First-principles data

| formula | symmetry | case | theory | remark | result |
|---|---|---|---|---|---|
| indium monoarsenide (InAs) | F-43m | 1/2[1-10](111) slip, shuffle set, ε_xx = ε_yy = −2% with x and y in the slip plane | PBEsol on r2SCAN geometries | not checked against measurements | γ_us (normal relaxation only) 688 mJ/m² |
| ruthenium monoaluminide (RuAl) | Pm-3m | 1/2[1-11](110) slip, ε_⊥ = +3% (tension positive), energies as enthalpies at the resulting constant normal stress | RPBE on r2SCAN geometries | not checked against measurements | γ_us (normal relaxation only) 784 mJ/m²; generalized stacking fault energy (GSFE) at the end of the slip path, relaxed only normal to the fault plane 415 mJ/m² |
| aluminium antimonide (AlSb) | F-43m | 1/2[1-10](111) slip, shuffle-set slip, in-plane biaxial strain of +2% (positive = tensile) | HSE06 on r2SCAN geometries | not checked against measurements | unstable SFE with both in-plane and out-of-plane relaxation 986 mJ/m² |
| cadmium(II) sulfide (CdS) | P63mc | 1/3[1-100](0001) slip, glide set, ε_⊥ = +3% (tension positive), work against the corresponding fixed normal stress included | r2SCAN | not checked against measurements | γ_us (normal relaxation only) 540 mJ/m²; normalized displacement at the GSFE curve maximum, with atoms relaxed only normal to the fault plane 0.5; maximum restoring stress, relaxation along the plane normal only 7.47 GPa; generalized stacking fault energy (GSFE) at the end of the slip path, relaxed only normal to the fault plane 12.6 mJ/m² |
| osmium (Os) | P63/mmc | 1/3[-12-10](10-10) slip | PBEsol on r2SCAN geometries | not checked against measurements | γ_us (normal relaxation only) 1599 mJ/m² |
| indium mononitride (InN) | P63mc | 1/3[1-100](0001) slip, glide set, free-electron concentration of 10×10²⁰ cm⁻³ | r2SCAN | not checked against measurements | γ_us (normal relaxation only) 1439 mJ/m²; normalized displacement at the GSFE curve maximum, with atoms relaxed only normal to the fault plane 0.5; maximum restoring stress, relaxation along the plane normal only 22.57 GPa; generalized stacking fault energy (GSFE) at the end of the slip path, relaxed only normal to the fault plane 70.0 mJ/m² |
| zinc telluride (ZnTe) | F-43m | 1/6[11-2](111) slip, glide set, p-type, free carriers 2×10²⁰ /cm³ | HSE06 on r2SCAN geometries | not checked against measurements | γ_us (normal relaxation only) 568 mJ/m²; generalized stacking fault energy (GSFE) at the end of the slip path, relaxed only normal to the fault plane 16.7 mJ/m² |
| tantalum trialuminide (TaAl3) | I4/mmm | 1/2[11-1](112) slip, interlayer distance across the slip plane: 2.29 Å | PBEsol on r2SCAN geometries | not checked against measurements | γ_us (normal relaxation only) 1779 mJ/m² |
| IrAl intermetallic | Pm-3m | slip along [001] on the (110) plane, in-plane biaxial strain of +2% (positive = tensile) | RPBE on r2SCAN geometries | not checked against measurements | γ_us (normal relaxation only) 1665 mJ/m² |
| Ni3Ga intermetallic | Pm-3m | 1/2[1-10](111) slip, interlayer distance across the slip plane: 2.04 Å | RPBE on r2SCAN geometries | not checked against measurements | γ_us (normal relaxation only) 649 mJ/m²; generalized stacking fault energy (GSFE) at the end of the slip path, relaxed only normal to the fault plane 135 mJ/m² |
| vanadium metal (V) | Im-3m | slip along [001] on the (110) plane | PBEsol on r2SCAN geometries | not checked against measurements | γ_us (normal relaxation only) 1397 mJ/m² |
| carborundum (SiC) | P63mc | 1/3[1-100](0001) slip, 6H polytype, glide-set plane, hole-doped to a carrier density of 10×10²⁰ cm⁻³ | HSE06 on r2SCAN geometries | not checked against measurements | γ_us (normal relaxation only) 2519 mJ/m²; generalized stacking fault energy (GSFE) at the end of the slip path, relaxed only normal to the fault plane 1.7 mJ/m² |